Si(001) with an overlayer of SiO₂ (model 3), Si atom (bonded to 1 F at 1.59 Å, 2 O at 1.62 to 1.63 Å and 1 Si at 2.28 Å; bonded to the added F; 0.4 Å into the amorphous SiO2 from the interface) at a regular Si-Si bond with added 2 F (charge 0; 0.6 Å into the Si from the interface) in a stack by HSE (remark: one small model of the interface; atoms move off their sites) -> ground-state IAO charge of Si 1.50 e
amorphous SiO2 on amorphous InGaZnO4, Si atom (bonded to 4 O at 1.60 to 1.63 Å; 5.0 Å into the amorphous SiO2 from the interface) in a stack by HSE (remark: one small model of the interface) -> ground-state IAO charge of Si 1.85 e
SiO₂/strained-Si₀.₇₅Ge₀.₂₅(110) (in-plane lattice constant of Si), Si atom (bonded to 2 Si at 2.33 to 2.34 Å and 1 Ge at 2.35 Å; 0.0 Å from the defect's centre; 0.6 Å into the Si0.75Ge0.25 from the interface) at a Si dangling bond (backed by two Si and one Ge) (charge -1; 0.6 Å into the Si0.75Ge0.25 from the interface) in a stack by HSE (remark: one small model of the interface) -> ground-state IAO charge of Si -0.35 e
Si3N4 on Si(001), Si atom (bonded to 4 Si at 2.39 to 2.61 Å; 2.4 Å from the defect's centre; 2.3 Å into the Si from the interface) at a Si vacancy with added 2 H (charge 0; 4.3 Å into the Si from the interface) in a stack by HSE (remark: one small model of the interface) -> ground-state IAO charge of Si -0.13 e